Computed values

When neutral antisite P on the Al sublattice (site 2 of 2) in rhombohedral Al2 Ga6 P5 Sb3 in R3m (48-atom cell) is calculated with hybrid DFT (HSE06), the theoretical gap between filled and empty levels is 0.065 eV.
We ran DFT-PBEsol on C substituting for O (3-fold site) in M-YTaO4 in C2/c (6.25% C) and found that its theoretical gap between filled and empty levels is 0.839 eV.
We ran DFT-PBEsol on Sb substituting for Se (next to 6 Ge) in Sn2Ge5Se2Te5 in Cm (1 in 6) and found that its theoretical gap between filled and empty levels is 0.000 eV and its theoretical widest gap near the Fermi level is 0.348 eV.
When a Bi atom occupying a Te lattice site in orthorhombic Cu2 S2 Si1 Te2 Zn1 in Fmm2 (1 in 8) is calculated with DFT (r2SCAN), the theoretical gap between filled and empty levels is 0.000 eV.
We ran hybrid DFT (HSE06) on a neutral O vacancy (4-fold site) in CsVS2O8 in P-3 (36-atom cell) and found that its theoretical gap between filled and empty levels is 3.198 eV, its net spin moment of the cell is 6 μB and its largest spin moment on one atom is 1.647 μB.
When a neutral Al-on-In antisite (site 1 of 2) in In2GaAlAs4 in R3m (32-atom cell) is calculated with DFT-PBEsol, the theoretical gap between filled and empty levels is 0.048 eV.
We ran HSE06+D3(BJ) on a Sb atom occupying a Se lattice site (site 3 of 5) in trigonal Se10 Sn4 Ti1 in P-3m1 (10% Sb) and found that its theoretical gap between filled and empty levels is 0.000 eV.
We ran hybrid DFT (HSE06) on a Ge atom occupying an As lattice site (site 4 of 7) in trigonal Al2 As7 In6 Sb1 in P3m1 (3.57% Ge) and found that its theoretical gap between filled and empty levels is 0.000 eV.